First-principles data

We ran r2SCAN ΔSCF on the B_C-Ge_Si complex in 4H-SiC (4H polytype, charge -1, on the C site with 4 Si at 1.89 Å and the Si site with 4 C at 1.89 to 1.90 Å, atom: Ge with 1 B at 1.95 Å and 3 C at 1.97 to 1.98 Å, part of the defect) (remark: such values missed their lab check) and found that its Ge 2p core-level shift with respect to Ge_Si in the 0 charge state is -1.08 eV, its Ge 2p initial-state CLS vs. Ge_Si (q = 0) is -0.98 eV and its final-state contribution to the Ge 2p core-level shift relative to Ge on the Si site in charge state 0 is -0.10 eV.
When the Bi_Ge-Si_Ge complex in Ge (at the measured lattice, charge +1, atom: Ge with 3 Ge at 2.44 Å and 1 Bi at 2.69 Å, 2.7 Å from the defect) is calculated with r2SCAN ΔSCF (remark: such values missed their lab check; one k-point can split like atoms by about 0.3 eV), the binding-energy shift of the Ge 2p photoemission peak from its position in the defect-free material is 0.36 eV, the initial-state contribution to the Ge 2p core-level shift relative to the perfect crystal is 0.41 eV and the final-state contribution to the Ge 2p core-level shift relative to the perfect crystal is -0.05 eV.
We ran PBEsol ΔSCF on HSE06 geometries on a Ge atom (bonded to 2 Si at 2.33 to 2.38 Å, 1 Al at 2.38 Å and 1 Ge at 2.42 Å; bonded to the added Al; 1.8 Å into the Si0.75Ge0.25 from the Si0.75Ge0.25/SiO2 interface at the channel's lower face) at a Si dangling bond (backed by two Ge and one O) with Al in place of the Si (charge 0; 0.7 Å into the Si0.75Ge0.25 from the Si0.75Ge0.25/SiO2 interface at the channel's lower face) in a stack of HfO2/SiO2 on Si0.75Ge0.25(001) strained to Si (remark: atoms' shifts narrowly missed their lab check; one small model of the interface; the alloy is an ordered stand-in) and found that its Ge 2p core-level shift relative to the mean binding energy inside defect-free Si0.75Ge0.25 is -0.23 eV, its initial-state Ge 2p CLS vs. the mean line of the defect-free Si0.75Ge0.25 interior is -0.25 eV and its total Ge 2p BE shift minus its initial-state part (ref. mean line inside defect-free Si0.75Ge0.25) is 0.02 eV.